DFT results

With r2SCAN+SOC + Boltzmann transport with a constant relaxation time, we obtain for NiWP (P-62m, #189) (r2SCAN structure) (remark: the same calculation in r2SCAN missed its lab check on Hall coefficients for a constant mean free path) a 295 K ordinary Hall coeff. (low field, B along a, − for electrons, + for holes) of -10.4 ×10⁻¹⁰ m³/C, an ordinary part of the weak-field Hall coefficient at 295 K for H//c (R_H < 0 if electron-like) of -11.8 ×10⁻¹⁰ m³/C and an ordinary ⟨R_H⟩ (295 K, B → 0, orientation average) of -10.9 ×10⁻¹⁰ m³/C.
With transition-state theory on HSE06-D3(BJ)//r2SCAN+rVV10 with a ωB97M-V cluster correction, we obtain for the reaction GeCl4(g) + H* → GeCl3* + HCl(g) (exchange with a surface group; the two bonds swap partners) at a surface Si atom on H-Si(110) surface (1.25 nm² cell) (remark: not checked against measurements) a base-10 logarithm of the forward reaction rate (s⁻¹ per vacant site) for the gaseous reactant at 1 Torr and 400 °C of -14.8, a base-10 logarithm of the forward reaction rate (s⁻¹ per vacant site) for the gaseous reactant at 1 Torr and 600 °C of -10.8, a base-10 logarithm of the forward reaction rate (s⁻¹ per vacant site) for the gaseous reactant at 1 Torr and 800 °C of -8.2, a base-10 logarithm of the forward reaction rate (s⁻¹ per vacant site) for the gaseous reactant at 1 Torr and 1000 °C of -6.4, a base-10 logarithm of the forward reaction rate constant (s⁻¹) from the adsorbed complex at 400 °C of -6.5 and a base-10 logarithm of the forward reaction rate constant (s⁻¹) from the adsorbed complex at 600 °C of -2.0.
Calculations on substitutional As on one Si site 0.5 Å below the Si-terminated (112) surface of tetragonal MoSi2 with rev-vdW-DF2 yield a height h of As above the top atoms of the bare surface of -0.31 Å, a Δr(As) relative to the lattice site of 0.16 Å, a shortest d(As–Si) of 2.60 Å, a shortest d(As–Mo) of 2.67 Å, a net charge on arsenic (Bader partitioning) of -0.45 e and a maximum displacement of the host atoms of 0.50 Å.
Calculations on Sb_N in β-silicon nitride (P63/m, #176) (on the N site with 3 Si neighbours at a mean 1.74 Å, net spin 0 μB at charge 0 and 1 μB at charge -1) with DD-r2SCAN (remark: it has rearranged away from the named sites; one charge is never the lowest (negative U); such values missed their lab check) yield a structural relaxation energy of the q = 0 state from the atomic positions of the q = -1 state of 1.80 eV, a Huang-Rhys parameter for charge state 0, from the relaxed geometry of charge state -1 of 35, an effective phonon energy at charge 0, 0/-1 configuration coordinate of 47 meV, a structural relaxation energy of the q = -1 state from the atomic positions of the q = 0 state of 1.23 eV, a Huang-Rhys parameter for charge state -1, from the relaxed geometry of charge state 0 of 22 and an effective phonon energy at charge -1, 0/-1 configuration coordinate of 50 meV.
Calculations on an O atom (bonded to 2 In and 1 Zn; 3.74 Å from the defect) at interstitial H (charge +1; as a hydroxyl; nearest metals Ga at 2.4 Å, In at 2.7 Å, Zn at 2.9 Å, In at 2.9 Å and Zn at 3.2 Å) in amorphous InGaZnO4 of low density (4.75 g/cm³) with r²SCAN (remark: not checked against measurements; a learned potential made the glass; without the cell's charged background, about 0.2 eV higher per unit of positive charge; with the core hole its sign may differ) yield an initial-state O 1s core-level binding energy shift relative to the O average in the defect-free film of 0.39 eV and an initial-state contribution to the O 1s binding energy shift, referenced to the same atom with no defect present of 0.29 eV.
With PBE0-D3(BJ) on r2SCAN+rVV10 geometries, we obtain for one CO molecule in amorphous SiOCN with 11 at.% H (Si40O40N18C10H14 model) (at one cell's bottleneck, in a ring of 11 Si, 1 C, 3 N and 7 O atoms, centred 2.24 Å from the nearest atom of the undisturbed glass, closest contact C to H 2.34 Å) (remark: not checked against measurements; the glass is a bond-switching model; for the intact gas, which may also react with the glass) a permeation barrier (highest point on the lowest-barrier path through the glass, relative to the free gas) of 0.10 eV and a bottleneck energy of the easiest diffusion path through the glass, relative to the most stable site of 0.48 eV.
Calculations on the gas-phase formation of Ga(CH3O)F2 and HF from GaF3 and CH3OH by protonolysis with collision-limit rate theory on CCSD(T)//ωB97X-D3(BJ) (remark: the same calculation in ωB97M-V missed its lab check on rates; no saddle was found, and the real rate may be far lower; the pair may be trapped as a complex) yield a common logarithm of an upper bound on the second-order rate coefficient in cm³ molecule⁻¹ s⁻¹ at 100 °C in the infinite-pressure limit of -11.1, a common logarithm of an upper bound on the second-order rate coefficient in cm³ molecule⁻¹ s⁻¹ at 200 °C in the infinite-pressure limit of -10.7, a common logarithm of an upper bound on the second-order rate coefficient in cm³ molecule⁻¹ s⁻¹ at 300 °C in the infinite-pressure limit of -10.4 and a common logarithm of an upper bound on the second-order rate coefficient in cm³ molecule⁻¹ s⁻¹ at 400 °C in the infinite-pressure limit of -10.3.
With r2SCAN ΔSCF on r2SCAN+rVV10 geometries, we obtain for an F atom (bonded to Mo, and to Ru of the surface; one of 3 alike) of intact adsorbed MoF6 on 0.25 ML O(hcp)/Ru(0001)-(2×2) (coverage 0.99 per nm²) (remark: its lab check passed, but had no case like this; partly dissociated, with a bond stretched by over 18%) a F 1s binding energy (referenced to the Fermi level, calibrated to one measured line) of 683.42 eV.
Calculations on Mo_i in monoclinic hafnium oxide (charge -3, spin 1/2, about C1 symmetry, nucleus: O with 3 Hf at 2.01 to 2.14 Å, 3.1 Å from the atom with the most spin) with HSE06 (remark: this charge is never the stable one) yield a p-projected spin magnetization within the atom's PAW sphere of 0.025 electrons.
With B2GP-PLYP-D3(BJ)//ωB97X-D3(BJ), we obtain for the gas-phase dissociative ionization e⁻ + Se(NEtMe)(OH) → Se(NEtMe) + OH⁺ + 2 e⁻ (remark: not checked against measurements) a minimum energy thermochemically required for the reaction at 0 K of 15.44 eV.
With transition-state theory on rev-vdW-DF2//r2SCAN+rVV10, we obtain for the reaction O-H* + (O)2AlEt* → (O)3Al* + C2H6 (later ligand exchange; following O-H* + AlEt3 → O-AlEt2* + C2H6 and then O-H* + O-AlEt2* → (O)2AlEt* + C2H6; the grafted Al is bonded to one Al, two O and one OH of the surface) on (0001)-oriented α-Al2O3 with a hydroxylated surface, 15.3 bridge-bonded OH per nm² (1.37 nm² cell) (remark: r2SCAN+rVV10 missed its lab check on barriers) a log10(k/s⁻¹) at 100 °C of -12.2, a log10(k/s⁻¹) at 200 °C of -7.1, a log10(k/s⁻¹) at 300 °C of -3.7 and a log10(k/s⁻¹) at 400 °C of -1.4.
Calculations on an O atom (bonded to 3 In at 2.05 to 2.14 Å) in amorphous phase of In-Ga-Zn-O with 3:1:1 cation stoichiometry (defect-free, quenched sample 3) with LAK on r2SCAN geometries (remark: such values missed their lab check; a learned potential made the glass) yield an oxygen-17 quadrupolar coupling C_Q of 4.33 MHz.
Calculations on Sb in place of one Si atom 1.4 Å below the Si-terminated MnP-type RhSi(011) surface (axes b < a < c, Sb relaxes off the site) with rev-vdW-DF2 yield a height h of Sb above the top atoms of the bare surface of 0.84 Å, a Δr(Sb) relative to the lattice site of 2.22 Å, a shortest d(Sb–Rh) of 2.64 Å, a shortest d(Sb–Si) of 2.71 Å, a net charge on antimony (Bader partitioning) of 0.30 e and a maximum displacement of the host atoms of 0.98 Å.
Calculations on gaseous B(CF3) (name: (trifluoromethyl)boron) with binary-encounter-Bethe (BEB) theory on Hartree-Fock orbitals with an ωB97M-V threshold (remark: not checked against measurements) yield a total electron ionization (EI) cross-section maximum of 5.94 Å² and an electron ionization (EI) cross-section peak energy of 106 eV.
With r2SCAN+rVV10 on rescaled rev-vdW-DF2 geometries, we obtain for Mo in place of one Si atom 0.3 Å below the Si-terminated C49-TiSi2(021) surface (axes a < c < b) (remark: the same calculation in rev-vdW-DF2 missed its lab check on pure metals; the real surface would probably be partly covered by its own adatoms) a formation energy of substitutional Mo on the Si site (referenced to the elemental solids) of 1.93 eV and an energy of segregation from the corresponding site 5.1 Å deep to this site (negative if favorable) of -0.36 eV.
Calculations on an In atom (bonded to 5 O and 1 H; to 6 O without the defect; 2.10 Å from the defect) at an O vacancy holding two H (charge +2; as one H on metal and a hydroxyl; the missing O was bonded to 4 In; nearest metals In at 2.1 Å, In at 2.5 Å, In at 2.8 Å, In at 2.9 Å and In at 3.5 Å) in amorphous In2O3 (a-In2O3) with r²SCAN (remark: not checked against measurements; a learned potential made the glass; without the cell's charged background, about 0.2 eV higher per unit of positive charge; with the core hole its sign may differ) yield an initial-state In 1s core-level binding energy shift relative to the In average in the defect-free film of 0.57 eV and an initial-state contribution to the In 1s binding energy shift, referenced to the same atom with no defect present of 0.41 eV.
With B2GP-PLYP-D3(BJ)//ωB97X-D3(BJ), we obtain for the gas-phase dissociation AlMe(nBu) → AlMe + nBu (remark: not checked against measurements) a bond dissociation energy (BDE) at 0 K of 1.66 eV.
Calculations on a recoiling O atom in silica (α-quartz structure, bonded to 2 Si, 180-atom cell at 0 K, kicked along [-0.02 0.02 0.01 -1], 43° from pointing at a bonded neighbour, on a line that passes 1.1 Å from the Si atom 1.2 Å ahead) with r2SCAN molecular dynamics (remark: not checked against measurements) yield a total formation energy of the relaxed defects left by a recoil of 22.6 eV of 9.24 eV and a total formation energy of the relaxed defects left by a recoil of 24.8 eV of 7.56 eV.
Calculations on ferroelectric orthorhombic (Pca2_1) HfO2 with 6.25% uncompensated oxygen vacancies (per O site) (stress-free, Hf32O60 cell, uniform polarization reversal through the tetragonal structure) with GGA-PBEsol (remark: the same calculation in r2SCAN+rVV10 missed its lab check; real films switch at far lower fields) yield a theoretical intrinsic coercivity from the steepest slope of the polarization-reversal path, forward of 17.2 MV/cm and an intrinsic E_c from the steepest slope of the path (backward) of 17.2 MV/cm.
Calculations on V_O+2H near the interface of a-SiO2 on a-InGaZnO4 (model 2) (1.7 Å into the amorphous SiO2 from interface 1) with TASK (remark: one site in one model; the passivant doesn't stay bonded at the defect; includes a wider rearrangement of the stack; an unsure charge correction; its depth differs with its charge; the same calculation in HSE06 missed its lab check) yield a (+4/0) charge transition level above the a-InGaZnO4 VBM of 1.51 eV.
Calculations on the gas-phase ion-pair formation e⁻ + Fe(allyl) → Fe⁺ + allyl⁻ + e⁻ with CCSD(T)//ωB97X-D3(BJ) (remark: not checked against measurements; a ground state's spin is unsure) yield a minimum energy thermochemically required for the reaction at 0 K of 8.73 eV.
Calculations on thermal ALD of WSi2 on Si-terminated tetragonal WSi2(112) using W(C6H6)2 and then Si3H8 (doses: 10 Pa for 2 s then 100 Pa for 10 s, with 5 s purges) with a mean-field microkinetic model on optB88-vdW//rev-vdW-DF2 (worse than guessing on published processes) (remark: this model missed its lab check; the model has no sink for the precursor's carbon, so any that stays limits growth; saturation is unsure, as dense layers rebuild the surface; no growth of WSi2, with solid SiC favoured; that may be false, as this functional puts deposition too far uphill) yield a net Si GPC at 300 °C of 0.00 atoms/nm² and a net W GPC at 300 °C of 0.00 atoms/nm².
With r2SCAN-D4//ωB97X-D3(BJ), we obtain for the gas-phase dissociative ionization e⁻ + GaHMe2 → GaHMe + CH3⁺ + 2 e⁻ (remark: not checked against measurements) a minimum energy thermochemically required for the reaction at 0 K of 13.14 eV.
Calculations on the gas-phase reaction WOBr2 → WOBr + Br with CCSD(T)//PBE0-D3(BJ) (remark: not checked against measurements; a ground state's spin is unsure) yield a ΔH_r(T = 298 K) of 384.8 kJ mol⁻¹.